DFT results

atomic N adlayer on Al-terminated Al3Ti(110), 1.4 nm² surface supercell
functional: r²SCAN+rVV10//rev-vdW-DF2
remark: not checked against measurements; the surface itself rearranges; lies above a mixture of thinner and denser layers in rev-vdW-DF2; may be far too high, as forms that rebuild the surface were set aside
integral formation energy per adsorbate at 10.7 nm⁻², referred to gaseous N2: -1.64 eV
integral formation energy per adsorbate at 13.6 nm⁻², referred to gaseous N2: -1.63 eV

adlayer of carbon atoms on the Si/Ti-terminated (131) facet of TiSi2 in the C54 structure (unit cell with a < b < c), 1.11 nm² surface supercell
functional: r²SCAN+rVV10//rev-vdW-DF2
remark: not checked against measurements; the surface itself rearranges; at best metastable in rev-vdW-DF2
integral formation energy per adsorbate at 11.8 nm⁻², CH4(g)/H2(g) references: 2.12 eV

ethylcyclopentadienyl on the Mo(110) surface, 1.12 nm² surface supercell
functional: rev-vdW-DF2
remark: not checked against measurements; at best metastable in rev-vdW-DF2; a forced packing, past saturation
integral formation energy per adsorbate at 4.5 nm⁻², CH4(g)/H2(g) references: 5.96 eV

N-terminated (10-11) surface of ε-phase TaN with a layer of adsorbed O atoms, 1.12 nm² surface supercell
functional: r²SCAN+rVV10//rev-vdW-DF2
remark: not checked against measurements; the surface itself rearranges; lies above a mixture of thinner and denser layers in rev-vdW-DF2; may be far too high, as forms that rebuild the surface were set aside
integral formation energy per adsorbate at 13.4 nm⁻², referred to gaseous O2: -3.43 eV